NiAgIn (P6$_{3}$/mmc, #194)
functional: PBEsol
density of states N(E) averaged over approximately E$_{F}$ ± 0.2 eV: 0.539 states/eV per atom

In3AsSb2 (I4/mmm), -4.5% biaxial strain in the (001) plane, other dimensions held
functional: SevenNet-0 (machine-learned potential)
E(ε) − E(0): 53.09 meV per atom
mean biaxial stress (tension positive): -7.721 GPa

Mg$_{3}$Cd (Pm$\bar{3}$m, #221), ε_[001] = +1.6%, uniaxial
functional: CHGNet 0.3.0 (machine-learned potential)
min. optical phonon freq. at Γ (imag. as negative): 42.88 cm^-1

Li$_{4}$Cu$_{2}$Fe$_{2}$O$_{7}$ (C2/c, #15)
functional: r2SCAN
total magnetic moment per atom: 0.00 μ_B/atom

TiF$_{2}$Br$_{2}$ (Cmmm, #65)
functional: optB88-vdW
mean atomic volume: 24.4 Å³/atom

rhombohedral BaTiO$_{3}$ (R3m, #160)
functional: TPSS
remark: doubtful: it includes the strain energy of another functional's geometry
ΔE (vs. Amm2 phase): -0.52 meV per atom

La2MnFeO6 (P4/mmm)
functional: PBE
remark: doubtful
highest spin moment of any atom: 3.239 μ_B

Ga$_{3}$AlN$_{4}$ (Pm, #6)
functional: PBE+D3
mean atomic volume: 11.4 Å³/atom